TlRb3Br4 (space group I4/mmm) / r²SCAN+rVV10 / nearest neighbours (Tl–Br) 3.33 Å / nearest neighbours (Rb–Br) 3.39 Å
TaRhAu2 (space group Pmma) / r2SCAN / nearest neighbours (Ta–Rh) 2.61 Å / nearest neighbours (Au–Au) 2.81 Å
Au5Ag6Sb (space group C2/m) / r2SCAN / nearest neighbours (Ag–Au) 2.88 Å / nearest neighbours (Au–Sb) 2.94 Å
TiUI6 (space group C2/m) / r²SCAN+U+rVV10 / nearest neighbours (Ti–I) 2.91 Å / nearest neighbours (U–I) 3.02 Å
Al7Ta (space group Fm-3m) / r2SCAN / nearest neighbours (Al–Al) 2.83 Å / nearest neighbours (Ta–Al) 2.83 Å
CuGaAl (space group P42/mmc) / r2SCAN / nearest neighbours (Cu–Al) 2.48 Å / nearest neighbours (Cu–Ga) 2.48 Å
USm2NaS6 (space group R3) / r²SCAN+rVV10 / nearest neighbours (U–S) 2.62 Å / nearest neighbours (Sm–S) 2.75 Å / nearest neighbours (Na–S) 2.78 Å
PtFe2W (space group I-4m2) / r2SCAN / nearest neighbours (Fe–Pt) 2.63 Å / nearest neighbours (W–Fe) 2.63 Å
CmO(OH) (space group P2_1/m) / r2SCAN / nearest neighbours (O–H) 0.96 Å / nearest neighbours (Cm–O) 2.34 Å
Au2Ca3Ge4 (space group C2/m) / r2SCAN / nearest neighbours (Ge–Ge) 2.42 Å / nearest neighbours (Au–Ge) 2.48 Å / nearest neighbours (Ca–Au) 3.25 Å / nearest neighbours (Ca–Ge) 3.26 Å
CaSr14Ba (space group P4/mmm) / r2SCAN / nearest neighbours (Sr–Ca) 4.09 Å / nearest neighbours (Sr–Sr) 4.11 Å / nearest neighbours (Ba–Sr) 4.21 Å
PaCa2Na3Te6 (space group C2/m) / r²SCAN+rVV10 / nearest neighbours (Pa–Te) 3.01 Å / nearest neighbours (Ca–Te) 3.16 Å / nearest neighbours (Na–Te) 3.18 Å
BaCaGa4O8 (space group P-31m) / r2SCAN / nearest neighbours (Ga–O) 1.83 Å / nearest neighbours (Ca–O) 2.36 Å / nearest neighbours (Ba–O) 2.97 Å
VK2RbBr6 (space group R3) / r²SCAN+U+rVV10 / nearest neighbours (V–Br) 2.56 Å / nearest neighbours (K–Br) 3.22 Å / nearest neighbours (Rb–Br) 3.24 Å
Zn15Cu2Ba2 (space group R-3m) / r2SCAN / nearest neighbours (Zn–Zn) 2.53 Å / nearest neighbours (Cu–Cu) 2.60 Å / nearest neighbours (Ba–Cu) 3.31 Å
Ga4InMg3 (space group Pmma) / r2SCAN / nearest neighbours (Mg–Ga) 2.91 Å / nearest neighbours (Ga–Ga) 2.92 Å / nearest neighbours (In–Ga) 3.03 Å
CuTlK2F6 (space group Fm-3m) / r2SCAN / nearest neighbours (Cu–F) 1.98 Å / nearest neighbours (Tl–F) 2.35 Å / nearest neighbours (K–F) 3.06 Å
MnO(OH) (space group Pnma) / r²SCAN+U / nearest neighbours (O–H) 1.01 Å / nearest neighbours (Mn–O) 1.90 Å
C11H17NO3S (space group P-1) / r²SCAN+rVV10 / nearest neighbours (H–O) 0.97 Å / nearest neighbours (H–N) 1.03 Å / nearest neighbours (C–H) 1.08 Å / nearest neighbours (C–C) 1.39 Å / nearest neighbours (O–S) 1.44 Å
HfSrAs2 (space group R-3m) / r2SCAN / nearest neighbours (Hf–As) 2.75 Å / nearest neighbours (Sr–As) 3.09 Å
Mo3V3Si2 (space group R32) / r2SCAN / nearest neighbours (V–Mo) 2.39 Å / nearest neighbours (V–Si) 2.63 Å
VTiO4 (space group C2) / r²SCAN+U / nearest neighbours (V–O) 1.77 Å / nearest neighbours (Ti–O) 1.87 Å
V2NiAg2Te6 (space group P-1) / r²SCAN+rVV10 / nearest neighbours (Ni–Te) 2.57 Å / nearest neighbours (Ag–Te) 2.67 Å / nearest neighbours (V–Te) 2.69 Å
BiIn4Te2 (space group I4_1/amd) / r²SCAN+rVV10 / nearest neighbours (In–Te) 3.09 Å / nearest neighbours (In–Bi) 3.11 Å
Mn12SiP3 (space group P1) / r2SCAN / nearest neighbours (Mn–P) 2.30 Å / nearest neighbours (Mn–Si) 2.38 Å
ScYH2Br4 (space group P-6m2) / r²SCAN+rVV10 / nearest neighbours (Sc–H) 2.14 Å / nearest neighbours (Y–H) 2.14 Å / nearest neighbours (Sc–Br) 2.80 Å / nearest neighbours (Y–Br) 2.89 Å
AgLaCaTe2Se (space group Cmcm) / r²SCAN+rVV10 / nearest neighbours (Ag–Se) 2.71 Å / nearest neighbours (Ag–Te) 2.78 Å / nearest neighbours (Ca–Se) 3.03 Å / nearest neighbours (La–Se) 3.08 Å
PtCu14Zn (space group Amm2) / r2SCAN / nearest neighbours (Cu–Cu) 2.51 Å / nearest neighbours (Pt–Zn) 2.54 Å
HgNa5S3 (space group C2/c) / r2SCAN / nearest neighbours (Hg–S) 2.77 Å / nearest neighbours (Na–S) 2.79 Å
Ga2AgSc2 (space group P4/mbm) / r2SCAN / nearest neighbours (Ga–Ga) 2.54 Å / nearest neighbours (Ag–Ga) 2.64 Å / nearest neighbours (Sc–Ga) 2.81 Å
Ga5ZnTi4 (space group P4/m) / r2SCAN / nearest neighbours (Ti–Ga) 2.63 Å / nearest neighbours (Ga–Ga) 2.64 Å / nearest neighbours (Zn–Ga) 2.70 Å
AgRbF4 (space group I4/mcm) / r2SCAN / nearest neighbours (Ag–F) 1.92 Å / nearest neighbours (Rb–F) 2.83 Å